{"compound": "(01-12)-oriented LaBN2 surface", "space_group": "R-3c, #167", "method": "DFT-r2SCAN", "E_surf [J/m^2]": 1.22}
{"compound": "zinc tin phosphide (ZnSnP2)", "space_group": "Cm, #8", "method": "DFT-r2SCAN", "high-frequency dielectric constant ε∞ (r2SCAN)": 10.81, "measured": "ZnSnP2 (sphalerite, F-43m): electronic permittivity 8.3"}
{"compound": "chromium tungsten molybdenum oxide (Cr2WMo2O12)", "space_group": "Pbcn, #60", "method": "DFT-HSE06", "calculated smallest valence-to-conduction band separation at the same k-point [eV]": 4.33}
{"compound": "manganese hafnium telluride (MnHfTe)", "space_group": "P4/nmm, #129", "method": "DFT-r2SCAN", "atomic volume [Å3/atom]": 23.0}
{"compound": "ordered Mg0.5Zn0.5BeTe2", "space_group": "Pc, #7", "system": "face: (0 1 0)", "method": "a search for surface states (r2SCAN+rVV10)", "remark": "may differ on a face or cut of like energy", "calculated portion of the bandgap spanned by surface states [eV]": 0.09, "calculated extension of filled surface states into the gap from the valence band edge [eV]": 0.00, "calculated in-gap extent of unoccupied surface states below the bulk CBM [eV]": 0.09}
{"compound": "Cu21W11Se4S40", "space_group": "P1, #1", "method": "DFT-r2SCAN", "enthalpy of formation [eV atom⁻¹]": -0.52}
{"compound": "(001)-oriented Mg6RhSn10SbO30 surface", "space_group": "Cm, #8", "method": "DFT-r2SCAN", "remark": "may be polar", "E_surf [J/m^2]": 1.20}
{"compound": "thorium indium nitride (Th3InN)", "space_group": "Pm-3m, #221", "method": "DFT-r2SCAN", "atomic volume [Å3/atom]": 25.1}
{"compound": "hafnium zirconium tungsten carbide (HfZr2WC4)", "space_group": "R-3m, #166", "system": "copper dissolved at low concentration", "method": "DFT-r2SCAN", "enthalpy of dissolution per Cu atom [eV]": 2.74, "Cu solution enthalpy at saturation [eV]": 2.74, "Cu-induced volume change per dopant atom [Å³]": 10.6, "heat of solution at saturation minus that from the element [eV]": 0.00}
{"compound": "copper cadmium zinc telluride (CuCdZnTe3)", "space_group": "Cm, #8", "system": "(010) facet", "method": "r2SCAN+rVV10", "workfunction [eV]": 5.45}
{"compound": "PdGe4O4", "space_group": "F-43m, #216", "system": "H in an interstitial position (H_i)", "method": "the study of a defect in HSE06 (with r2SCAN+rVV10's lattice and size correction)", "HSE06 donor level of Hi below the conduction band minimum [eV]": 1.61, "defect acceptor ionization energy EA − EV calculated with HSE06 [eV]": 1.91, "deepest defect level from the nearest band edge (HSE06) [eV]": 1.61, "formation energy of interstitial H⁺ at the valence band maximum (HSE06, relative to H2 gas) [eV]": -0.52}
{"compound": "VW4MnZn6Al12", "space_group": "Pm, #6", "method": "r2SCAN+rVV10", "largest atom-resolved magnetic moment [μ_B]": 2.84, "μ_0M_s [T]": 0.00, "spin polarization ratio at the Fermi energy (absolute value) [%]": 0.00, "energetic preference for ferromagnetism over the lowest-lying alternative ordering [meV per magnetic atom]": -41.3}
{"compound": "Tl3TaSe4", "space_group": "I-43m", "system": "(110) surface", "method": "r2SCAN+rVV10", "E_surf [J/m^2]": 0.26}
{"compound": "hafnium tantalum silicide (Hf2TaSi2)", "space_group": "P4/mbm, #127", "system": "(211) facet", "method": "DFT-r2SCAN", "workfunction [eV]": 4.07}
{"compound": "ScAl2Te4", "space_group": "P63mc", "method": "rev-vdW-DF2", "mass per unit volume [g/cm^3]": 4.70, "signed distance to the hull of all other phases (positive above) [meV atom⁻¹]": 71, "density of states at the Fermi energy [per eV per atom]": 0.46}
{"compound": "HfZrCuZn2Al", "space_group": "Cm, #8", "method": "DFT-r2SCAN", "enthalpy of formation [eV atom⁻¹]": -0.37}